Q: What does r²SCAN+rVV10//rev-vdW-DF2 give for the CHCHCCHCC* fragmentation step giving CCHCC* + C2H2* on an Ir(100) slab (remark: the same calculation in rev-vdW-DF2 missed its lab check)?
A: The activation energy from the adsorbed reactant is 1.33 eV.

Task: estimate the r²SCAN+rVV10//rev-vdW-DF2 result for the surface reaction (CH3)2NNH2* → CH3N(CH2)NH2* + H* on the (0001) face of ruthenium at an initial methylcyclopentadienyl (MeCp) coverage of 1.9 nm⁻² (slab area 1.59 × 10⁻¹⁴ cm² per cell) (remark: the same calculation in rev-vdW-DF2 missed its lab check on clean surfaces' barriers).
Answer: activation energy from the adsorbed reactant 0.58 eV

Q: What does RPBE//rev-vdW-DF2 give for CH3CHCH(a) → CH3CCH(a) + H(a) on RuAl(110)-Al/Ru (remark: the saddle is mainly another motion than the bond's breaking)?
A: The activation energy from the adsorbed reactant is 0.51 eV.

Q: What does RPBE//rev-vdW-DF2 give for the reaction Al(C2H5)(hfac)* → Al(hfac)* + C2H5* on Al/Cu-terminated θ-CuAl2(101) (hfac: hexafluoroacetylacetonate)?
A: The activation energy from the adsorbed reactant is 0.83 eV.

Q: What does rev-vdW-DF2 give for the Pt(CH3)2(CO)2* fragmentation step giving Pt(CH3)2(CO)* + CO* on an Pt(111) slab (remark: this method missed its lab check)?
A: The activation energy from the adsorbed reactant is 0.10 eV and the energy of the activated complex relative to the reactant in the gas phase is -2.64 eV.

Q: What does optB88-vdW//rev-vdW-DF2 give for the reaction Zr(MeCp)2* → Zr(MeCp)* + (MeCp)* on Si-terminated ZrSi2(021) (axes c < a < b) (remark: the same calculation in rev-vdW-DF2 missed its lab check; DFT didn't follow the whole path)?
A: The activation energy from the adsorbed reactant is 1.14 eV.

Q: What does rev-vdW-DF2 give for the reaction Rh(acac)(cod)* → Rh(acac)* + cod* on Rh(211) precovered with 11.2 B per nm² (1.78 nm² cell, acac: acetylacetonate, cod: 1,5-cyclooctadiene) (remark: this method missed its lab check on clean surfaces' barriers; the surface itself rearranges; the barrier may be far too high, as the path may not begin at the reactant's lowest pose; DFT didn't follow the whole path)?
A: The activation energy from the adsorbed reactant is 0.68 eV.

Task: estimate the rev-vdW-DF2 result for the reaction Sc(Me-amd)Cp2* → ScCp2* + Me-amd* on Sc/Si-terminated ScSi(010) (axes c < a < b) (Me-amd: N,N'-dimethylacetamidinate) (remark: this method missed its lab check; an adsorbate's ring lies on the surface, and has nearly left its metal).
Answer: activation energy from the adsorbed reactant 0.87 eV